Simulation summary

Q: What does transition-state theory on optB88-vdW//r²SCAN+rVV10 give for the reaction N-H* + HfCp(NMe2)3 → N-Hf(C5H5)(NMe2)2* + HNMe2 (HfCp(NMe2)3 = (cyclopentadienyl)tris(dimethylamido)hafnium) at a full inhibitor layer of trichloro(propyl)silane (bound by Si(nPr)Cl3 + H* → SiC3H7Cl2* + HCl; 2.6 per nm²), less one molecule per cell, on amorphous Si3N4 with 4.3 NH2 and 4.3 NH per nm² (1.16 nm² cell, gas at 10 Pa) (remark: not checked against measurements; its edge-sharing tetrahedra may be unusually reactive; one patch of a glass that a learned potential made; the slab has a lower form; with estimated vibrations)?
A: The log10 of the net rate per site in s⁻¹, ignoring competing reactions (150 °C) is -18.9, the log10 of the net rate per site in s⁻¹, ignoring competing reactions (250 °C) is -16.6 and the log10 of the net rate per site in s⁻¹, ignoring competing reactions (350 °C) is -15.0.

Task: estimate the ωB97X-D3(BJ) result for the gas-phase insertion transition state [SiH3N(CH3)2···SiF2]‡ leading to CH3N(CH3)SiH2SiHF2 (singlet-state reaction).
Answer: magnitude of the imaginary frequency 411 cm-1 and total Hirshfeld charge on the first reactant's atoms 0.09 e

Task: estimate the PBEsol on r²SCAN+rVV10 geometries result for a vacuum-separated ZrO2 (001) slab containing 6 cation planes and constructed from the non-centrosymmetric orthorhombic structure (space group Pca2_1) ([001] polar axis, adsorbate-free, equilibrium in-plane lattice, areas and face polarity taken before relaxation) (remark: not checked against measurements).
Answer: energy of the crystal that it was cut from relative to the bulk monoclinic (P21/c) phase 52.3 meV per cation

Task: estimate the RPBE ΔSCF on r²SCAN+rVV10 geometries result for an N atom (in C7H20NSi, which has no bond to the surface; bonded to H, 2 C and Si) of reacted SiMe3(NEt2) (turned into C7H20NSi (with H from the slab, with no bond to the surface)) on H/Ru(0001) (1 ML, fcc hollow) (coverage = 0.99/nm2) (remark: not checked against measurements; other products may be lower; the hole is probably overscreened in this small cell; a charge-transfer final state, so the main line may lie higher).
Answer: core-level N 1s binding-energy shift (relative to N bonded to 2 C and Si in gaseous SiMe3(NEt2), after adding the adsorbate-free surface's work function) 3.31 eV